formula, space group, system, functional, remark, heat of formation [eV per atom], experiment
Hf2CS2, #139, -, DFT-LDA, -, -0.9, -
Hf2CoNi3Si4, #21, -, DFT-LDA, doubtful: it includes the strain energy of another functional's geometry, -0.8, -
ordered TiNiGe0.5Si1.5, #6, -, DFT (PBE), -, -0.4, -
ordered Sb2Se1.5Te1.5, #10, -, rev-vdW-DF2, -, -0.2, -
CaMgF2I2, #166, -, PET-MAD-S 1.6+D3(BJ) (machine-learned potential), -, -2.1, -
GaSbCl3I3, #143, -, r2SCAN+D3(BJ), doubtful: it includes the strain energy of another functional's geometry, -0.9, -
CoNi2Mn, #10, -, DFT-LDA, doubtful, 0.1, -
ZrSn2S3Se3, #156, -, PBE+D3(BJ), -, -0.8, -
HfMoS4, #187, -, BLYP, doubtful: it includes the strain energy of another functional's geometry, -1.0, -
Sc3BPb, #221, -, MACE-MPA-0 (machine-learned potential), -, -0.5, -
ordered InAs0.625Sb0.375, #25, "Pmm2-ordered, unlike-pair fraction 54%", r2SCAN+rVV10, doubtful: it includes the strain energy of another functional's geometry, -0.3, -
Sn3PbSeS3, #71, -, r2SCAN+rVV10+SOC, doubtful: it includes the strain energy of another functional's geometry, -0.5, -
ZrRu2N3, #164, -, DFT (PBEsol), -, -0.3, -
CaCu2P2, #139, -, DFT (PBEsol), -, -0.6, -
LiCAF (LiCaAlF6), #149, -, DFT (PBE), -, -3.5, -
Hf3ZrS8, Amm2, -, DFT (PBE), doubtful: it includes the strain energy of another functional's geometry, -1.4, -
YScBN3, #44, -, r2SCAN meta-GGA, -, -1.0, -
PbAs2Nb2O9, #139, -, PBE+D3(BJ), -, -1.8, -
TaSi4C5, P3m1, -, rev-vdW-DF2, doubtful: it includes the strain energy of another functional's geometry, -0.1, -
SnReS2Se2, #156, -, PBE+D3(BJ), -, -0.2, -
NiZn4, #139, -, PET-OMat-S (machine-learned potential), -, 0.1, -
ordered GaTe0.5Se0.5, #187, -, PBE+D3(BJ), -, -0.4, -
ordered Sn0.5Ge0.25Si0.25, #24, -, DFT (PBEsol), -, 0.1, -
TaCrN2, Pmm2, -, MACE-MPA-0 (machine-learned potential), -, -0.7, -
PdNiZn2, #123, -, DFT-LDA, doubtful: it includes the strain energy of another functional's geometry, -0.4, -
rocksalt silicon carbide, -, -, r2SCAN+D4, doubtful: it includes the strain energy of another functional's geometry, 0.4, "SiC (cubic, beta, F-43m): formation enthalpy = -65.3 kJ/mol (298.15 K)"
Hf2ZrGeO8, #115, -, DFT (PBE), doubtful: it includes the strain energy of another functional's geometry, -2.9, -
InBPAs, #156, -, PET-OMat-S (machine-learned potential), -, 0.1, -
Sr3ZrOsO7, I4mm, -, SevenNet-0 (machine-learned potential), -, -2.5, -
RuCo6, Cmcm, -, DFT (PBEsol), -, 0.4, -
CrFeB8, #10, -, DFT (PBE), doubtful: it includes the strain energy of another functional's geometry, -0.2, -
RuCoIrSi6, #44, -, DFT (PBE), -, -0.4, -